Q: What does r2SCAN+rVV10 give for a (001) slab of tantalum(IV) telluride (space group C2/m) (terminated by 2 Te over Ta)?
A: The surface energy is 0.18 J m⁻².

Task: estimate the DFT (r2SCAN) result for the (021) surface of ScCoGa2 (space group Cmcm) (ending in Sc over Ga).
Answer: surface energy 1.57 J m⁻²

Task: estimate the DFT (r2SCAN) result for the (10-10) surface of HfCrC (space group P-62m) (ending in Hf over C).
Answer: surface energy 2.17 J m⁻²

Task: estimate the DFT (r2SCAN) result for the (001) surface of SnP4O12 (space group Pbcn) (ending in O (out of 3 O) over O, O, half a plane of P, P, O, 2 O (out of 3 O) and Sn).
Answer: surface energy 0.72 J m⁻²

Q: What does DFT (r2SCAN) give for a (001) slab of ScPtGe (space group Pnma) (terminated by Sc over PtGe)?
A: The surface energy is 1.81 J m⁻².

Q: What does DFT (r2SCAN) give for a (110) slab of calcium pyrovanadate (space group P-1) (terminated by 2 O over Ca)?
A: The surface energy is 0.58 J m⁻².

Task: estimate the r2SCAN+rVV10 result for a (010) slab of As2Te3O11 (space group P-1) (terminated by O (out of AsTeO) over O, O, AsTe (out of AsTeO) and O).
Answer: surface energy 0.48 J m⁻²

Task: estimate the DFT (r2SCAN) result for a (100) slab of Zr3AuIn2 (space group P4/mmm) (terminated by half a layer of AuIn2 over 3 Zr).
Answer: surface energy 1.65 J m⁻²